Computed values

Ag15Pd (P-6m2, hexagonal), neutral silver vacancy (V_Ag) (site 1 of 5), Ag-rich limit, 32-atom supercell
functional: r2SCAN
remark: doubtful
formation energy: 0.72 eV

ordered Hg0.75Zn0.25S0.5Se0.5 (Cmm2, orthorhombic), neutral zinc vacancy (V_Zn), 32-site supercell, all Δμ = 0 relative to the elemental phases
functional: PBEsol
formation energy: 2.98 eV

Mo4S5Te3 (Pm), neutral Mo-on-Te antisite (site 1 of 3), 24-atom cell, from the pure elements
functional: LDA
remark: doubtful: it includes the strain energy of another functional's geometry
formation energy: 4.86 eV

N7NbTa6 (Amm2, orthorhombic), neutral nitrogen self-interstitial (N_i), 28-site supercell, all Δμ = 0 relative to the elemental phases
functional: PET-MAD-S 1.6 (machine-learned potential)
formation energy: 4.76 eV

FeMnSi2 (P4/mmm, tetragonal), neutral iron-on-manganese antisite (Fe_Mn), 32-site supercell, all Δμ = 0 relative to the elemental phases
functional: PBEsol
formation energy: -0.35 eV

C3OSc8Se3 (R-3m, rhombohedral), neutral oxygen self-interstitial (O_i), 30-site supercell, all Δμ = 0 relative to the elemental phases
functional: LDA
remark: doubtful: it includes the strain energy of another functional's geometry
formation energy: -5.97 eV

F6K3Zn (I4/m, tetragonal), neutral lithium at an interstitial site (Li_i), 30-site supercell, all Δμ = 0 relative to the elemental phases
functional: vdW-DF3-opt1
remark: doubtful: it includes the strain energy of another functional's geometry
formation energy: -4.91 eV

Ta3V8Au (P3m1), neutral Ta vacancy (next to 1 Au, 3 Ta and 12 V), 36-atom cell, from the pure elements
functional: PBEsol
formation energy: 5.17 eV

Al4SiSr2Zn3 (P-4m2, tetragonal), neutral aluminum self-interstitial (Al_i), 30-site supercell, all Δμ = 0 relative to the elemental phases
functional: PBEsol
formation energy: 3.14 eV

Ni2Si3V (R3m, rhombohedral), neutral silicon-on-nickel antisite (Si_Ni) (next to 5 Si and 3 V), 24-site supercell, all Δμ = 0 relative to the elemental phases
functional: MACE-MPA-0 (machine-learned potential)
formation energy: 1.29 eV

Al3As6BGa2 (Cm, monoclinic), neutral gallium self-interstitial (Ga_i), 72-site supercell, all Δμ = 0 relative to the elemental phases
functional: PBEsol
formation energy: 1.14 eV

monazite europium phosphate, neutral oxygen vacancy (V_O) (site 2 of 4), 24-site supercell, all Δμ = 0 relative to the elemental phases
functional: PBEsol
formation energy: 3.87 eV